HSE06 predicts that H_i defect in amorphous In-Zn oxide, cation ratio In:Zn = 1:1 (162-atom sample no. 4) (remark: a learned potential made the glass; not checked against measurements; the RPA puts such levels lower in energy; corrected for the glass's own relaxation) has a transition level below conduction band (+1/-1, between each charge's most stable site, counting only the hydride at -1) of -1.21 eV and a transition level below conduction band (+1/-1, between each charge's most stable site) of -0.73 eV.

r²SCAN ΔSCF on r²SCAN+rVV10 geometries predicts that an O atom (bonded to H and C, and to Ru of the surface) of intact adsorbed CF3COOH on pristine Ru(0001) (coverage 0.99 per nm²) (remark: not checked against measurements) has a core-level O 1s binding-energy shift (relative to O bonded to H and C in gaseous CF3COOH, after adding the adsorbate-free surface's work function) of -3.81 eV, an initial-state part of the O 1s shift (relative to O bonded to H and C in gaseous CF3COOH, after adding the adsorbate-free surface's work function) of -0.28 eV and a final-state (screening) part of the O 1s shift (relative to O bonded to H and C in gaseous CF3COOH, after adding the adsorbate-free surface's work function) of -3.53 eV.

PBEsol gives polar orthorhombic (Pca21) ZrO₂ with Y on 6.25% of the cation sites and compensating vacancies on 1.56% of the O sites ((001) film at +3% biaxial strain, one quasi-random Zr30Y2O63 cell) (remark: not checked against measurements) a lattice constant a of 5.423 Å, a lattice constant b of 5.218 Å and a lattice constant c of 5.012 Å.

r²SCAN with half a core hole gives an O atom (neighbours Ga at 1.79 Å (which has 4 O), Zn at 1.90 Å (5 O), Zn at 2.05 Å (5 O)) in non-crystalline InGaZnO₄ (defect-free, quenched sample 3, 1 eV broadening, energy scale calibrated to ZnO's measured peak) (remark: such values missed their lab check; a learned potential made the glass) an onset of the O K-edge absorption (where the cross-section reaches 0.25 Mb) of 531.81 eV, a centroid of the O K-edge absorption (over 528 to 548 eV) of 539.14 eV, a peak energy of the O K-edge absorption (1st of 3 peaks) of 534.3 eV, a peak energy of the O K-edge absorption (2nd of 3 peaks) of 540.3 eV and a peak energy of the O K-edge absorption (3rd of 3 peaks) of 544.7 eV.

PBEsol + Boltzmann transport with electron-phonon scattering predicts that B2 RhGa (remark: the same calculation in r2SCAN missed its lab check on Hall coefficients for a constant mean free path) has an ordinary weak-field Hall coefficient at 295 K (negative if electron-like) of 0.978 ×10⁻¹⁰ m³/C and a phonon-limited Hall mobility at 295 K of 8.6 cm²/(V s).

rev-vdW-DF2 predicts that N at a subsurface interstitial site of Mo(111) (1.9 N atoms/nm², most stable site 2.15 to 4.3 Å deep) has a height of N above the clean surface's top atoms of -4.27 Å, a distance from N to the nearest Mo of 1.95 Å and a Bader charge of N of -1.44 e.

harmonic transition-state theory on RPBE//rev-vdW-DF2 predicts that the reaction SiH2OC(CH3)(CHC(CH3)(O))* → acac* + SiH2* on Si-terminated PtSi(011) (axes b < a < c) (acac: acetylacetonate) (remark: a much lower path may exist) has a log10 of the forward rate constant in s⁻¹ (200 °C) of 3.7, a log10 of the forward rate constant in s⁻¹ (300 °C) of 5.6, a log10 of the forward rate constant in s⁻¹ (400 °C) of 7.0 and a log10 of the backward rate constant in s⁻¹ (300 °C, per site at unit coverages) of 4.7.

RPBE on rescaled r²SCAN geometries predicts that a substrate-free layer, 2.35 nm thick, parallel to the (110) plane of Nb (Im3̄m) (10 atomic layers) (remark: not checked against measurements) has an excess energy over the bulk crystal (0 K) of 0.189 eV/atom and an excess energy per nominal surface area (0 K) of 1.92 J/m².

LAK on r²SCAN geometries gives the P-4m2 phase of Si₃Ge in which aluminum substitutes for 12.5% of the germanium atoms (1.5×10²¹ dopants per cm³) (ordered alloy, periodic array of neutral dopants, at the undoped r2SCAN lattice, no spin-orbit coupling) (remark: not checked against measurements) a shift of the valence band edge on doping (aligned at the host's cores) of 0.186 eV, a spectral weight kept by the valence band edge of 94 %, a share of the valence band edge on Al of 4.7 %, a shift of the conduction band edge on doping (aligned at the host's cores) of 0.131 eV, a spectral weight kept by the conduction band edge of 90 % and a share of the conduction band edge on Al of 2.2 %.

HSE06 predicts that interstitial H in amorphous In-Zn oxide (In:Zn = 1:2) (156-atom sample no. 3, Fermi level at the conduction band minimum, against ½H2) (remark: a learned potential made the glass; not checked against measurements) has a formation energy at the most stable site (charge +1) of -1.41 eV and a formation energy at the most stable site (charge -1, counting only the hydride at -1) of 0.75 eV.

HSE06-D3(BJ)//r²SCAN+rVV10 gives the reaction GaCl(g) → GaCl* (adsorption of a growth species) on AlN(0001)-(2×2)-Al_ad, clean surface (1.00 nm² cell) (remark: not checked against measurements; includes a rearrangement of the surface) an adsorption energy (negative if bound) of -2.62 eV.

r²SCAN+rVV10//rev-vdW-DF2 gives the reaction CO2* → CO* + O* on Al/Ni-terminated NiAl(110) precovered with 8.5 CO per nm² (0.94 nm² cell) (remark: the same calculation in rev-vdW-DF2 missed its lab check on clean surfaces' barriers; the surface itself rearranges) an activation barrier from the adsorbed reactant of 0.90 eV, a reverse activation barrier from the separately adsorbed products of 1.34 eV and an energy of the transition state relative to the gas-phase reactant of 0.66 eV.

r²SCAN predicts that polar orthorhombic (Pca21) ZrO2 with Gd on 6.25% of the cation sites and Nb on 6.25% of the cation sites (stress-free, one quasi-random Zr28Gd2Nb2O64 cell) (remark: not checked against measurements) has a lattice constant a of 5.298 Å, a lattice constant b of 5.087 Å and a lattice constant c of 5.112 Å.

HISS predicts that vacant O site in amorphous In–Ga–Zn oxide (In:Ga:Zn = 3:1:1) (168-atom sample no. 3, Fermi level at the conduction band minimum, against ½O2) (remark: a learned potential made the glass; not checked against measurements) has a formation energy at the most stable site (charge +2) of 2.63 eV and a formation energy at the most stable site (charge 0) of 2.66 eV.

PBE0-D3(BJ)/SMD//B3LYP-D4 gives the aqueous oxidation of the Si-Si bond of SiH2(OH)-SiH2CH3 (a cluster model of carbon-doped silicon) by H2O2 (3 further explicit waters, etchant at 1 mol/L, an alternative to the lowest path found, one-step oxidation) (remark: this method missed its lab check) a Gibbs energy barrier at 25 °C (largest rise from the reactants or any minimum reached first) of 107.4 kJ/mol.

HSE06 predicts that Be on a lattice site in diamond cubic Si (in its lowest form at each charge) (remark: the spin is unsure) has a transition level above the valence band top at a hydrostatic volume change of -1.5% (0/-1) of 0.085 eV, a transition level above the valence band top at a hydrostatic volume change of +1.5% (0/-1) of 0.098 eV, a transition level above the valence band top at -2% biaxial strain in the (001) plane in the most favourable orientation (0/-1) of 0.060 eV and a transition level above the valence band top at +1% strain under uniaxial stress along [110] in the most favourable orientation (0/-1) of 0.077 eV.